Calculated properties

According to r²SCAN, SrMgCu2Ga2 [P-3m1, No. 164] has a reflectivity for light of wavelength 450 nm of 56 %, a reflectivity for light of wavelength 550 nm of 47 %, a reflectivity for light of wavelength 633 nm of 63 % and a reflectivity for light of wavelength 650 nm of 65 %.
According to r²SCAN, Mn5Fe5Ga2 [C2/m, No. 12] has a volume dependence of the magnetic moment, ∂ln m/∂ln V of 0.71 and a bulk modulus of elasticity of 114 GPa.
At the r²SCAN level, Cu8Au4Ge [Pmm2, No. 25] shows an average interband ε₂ between 800 and 2500 nm of 54.
At the r²SCAN level, AuSbF6 [P-1, No. 2] shows an effective mass of electrons at an angle of 10° to [10−1] of 0.56 m₀, an effective mass of electrons at an angle of 24° to [1−11] of 1.0 m₀ and a conduction-band effective mass at 8° to the b direction of 1.1 m₀.
At the r²SCAN level, Ag6Au5Sn [Immm] shows an occupation n_4d per Ag atom of 9.9, an E_F-referenced center of mass of the occupied Ag 4d partial DOS of -4.79 eV, an occupation n_5d per Au atom of 9.8, an E_F-referenced center of mass of the occupied Au 5d partial DOS of -4.42 eV, an occupation n_5s per Sn atom of 1.7 and an E_F-referenced center of mass of the occupied Sn 5s partial DOS of -7.51 eV.
According to r2SCAN+rVV10, GaSbS3 [Pnma, No. 62] has a mean Bader atomic volume of gallium of 12.2 Å^3, a mean Bader atomic volume of antimony of 22.5 Å^3 and a mean Bader atomic volume of sulfur of 26.3 Å^3.
At the r²SCAN level, La2MgRh4Ge3 [P-4m2, No. 115] shows a N_5d(E_F) of La in states/(eV·La atom) of 0.92, a N_4f(E_F) of La in states/(eV·La atom) of 0.11, a N_4d(E_F) of Rh in states/(eV·Rh atom) of 0.53, a N_4s(E_F) of Ge in states/(eV·Ge atom) of 0.056 and a N_4p(E_F) of Ge in states/(eV·Ge atom) of 0.59.
At the r²SCAN level, LiErS2 [R-3m] shows an electron effective mass of 0.47 m₀.
According to r²SCAN, La3RhPt8 [R-3m] has an occupation n_5d per La atom of 2.1, an E_F-referenced center of mass of the occupied La 5d partial DOS of -3.30 eV, an occupation n_4f per La atom of 0.2, an E_F-referenced center of mass of the occupied La 4f partial DOS of -2.37 eV, an occupation n_4d per Rh atom of 8.3 and an E_F-referenced center of mass of the occupied Rh 4d partial DOS of -2.39 eV.
According to r²SCAN, Ti3Se4 [C2/m, No. 12] has a magnetic moment per atom of 0.00 μB per atom.
According to r2SCAN+U, Ca3Co(SeO3)4 [I41/a, No. 88] has a site-projected magnetic moment of Co of 2.51 μB.
At the r2SCAN+rVV10 level, C7H6BrN3O [P-1, No. 2] shows an elastic stiffness C11 of 21.3 GPa, an elastic stiffness C12 of 13.3 GPa, an elastic stiffness C13 of 15.3 GPa, an elastic stiffness C22 of 41.2 GPa, an elastic stiffness C23 of 10.0 GPa and an elastic stiffness C33 of 23.9 GPa.